We ran r2SCAN molecular dynamics on one impact of a neutral 25 eV F atom on free sheet of graphene (incident along the normal, on a line that passes 1.10 Å from C at the top and 1.11 Å from C at the top, slab at 0 K, depths below the host's highest atom, negative above it) (remark: one trajectory, not a mean) and found that its gain in potential energy (at 35.2 fs) is 14.54 eV, its gain in potential energy (at 46.2 fs) is 14.63 eV, its gain in potential energy (at 68.6 fs) is 11.53 eV, its gain in potential energy (at 77.2 fs) is 11.48 eV, its gain in potential energy (at 85.9 fs) is 10.79 eV and its gain in potential energy (at 104.3 fs) is 10.80 eV.
We ran r2SCAN molecular dynamics on one impact of a neutral 15 eV Ar atom on initially bare W(110), after adding 14.2 O per nm² (incident along the normal, aimed at a point 0.1 Å from the highest atom, which is O, on a line that passes 0.11 Å from O 1.2 Å above the top and 1.60 Å from W at the top, slab at 0 K, depths below the host's highest atom, negative above it) (remark: one trajectory, not a mean) and found that its gain in potential energy (at 1.3 fs) is -0.02 eV, its gain in potential energy (at 8.9 fs) is 0.10 eV, its gain in potential energy (at 16.6 fs) is 1.43 eV, its gain in potential energy (at 26.3 fs) is 6.85 eV, its gain in potential energy (at 28.1 fs) is 7.62 eV and its gain in potential energy (at 67.9 fs) is 5.87 eV.
We ran r2SCAN molecular dynamics on one impact of a neutral 5 eV Cl atom on Br-terminated Si(100)-(2×1) (one Br per dimer atom) (incident along the normal, on a line that passes 0.93 Å from Br 2.1 Å above the top and 0.70 Å from Si at the top, slab at 0 K, depths below the host's highest atom, negative above it) (remark: one trajectory, not a mean) and found that its gain in potential energy (at 75.3 fs) is 0.28 eV, its gain in potential energy (at 93.8 fs) is 0.53 eV, its gain in potential energy (at 133.1 fs) is 1.42 eV, its gain in potential energy (at 174.6 fs) is 1.93 eV, its gain in potential energy (at 195.1 fs) is 2.33 eV and its gain in potential energy (at 237 fs) is 2.37 eV.
When one impact of a neutral 50 eV Ar atom on p(2×2) buckled-dimer model of the bare Si0.5Ge0.5(100) surface (incident along the normal, aimed at a point 0.1 Å from the highest Si atom, on a line that passes 0.10 Å from Si 0.9 Å below the top and 1.97 Å from Ge 3.1 Å below the top, slab at 0 K, depths below the host's highest atom, negative above it) is calculated with r2SCAN molecular dynamics (remark: one trajectory, not a mean), the gain in potential energy (at 330.9 fs) is 22.79 eV and the gain in potential energy (at 582.9 fs) is 21.01 eV.